ThH2Cl2 (space group R-3m) by hybrid DFT (HSE06) → theoretical monolayer band gap 3.89 eV
InICl2 (space group P-1) by r2SCAN+rVV10 → theoretical monolayer band gap 3.28 eV, theoretical lowest single-layer direct bandgap 3.32 eV, theoretical monolayer bandgap with SOC 3.14 eV
AuNpO8Te2 (space group C2/m) by r2SCAN+rVV10 → theoretical monolayer band gap 0.09 eV, theoretical monolayer bandgap with SOC 0.00 eV
CrSb2F12 (space group P-1) by hybrid DFT (HSE06) → theoretical monolayer band gap 2.94 eV